DFT results

When Y₃Ag₃Pb₂Si in #189 is calculated with PBE, the energy of mixing ΔE_mix (reference states: YAgPb and YAgSi, both in space group P6̄2m) is 37.3 meV per atom.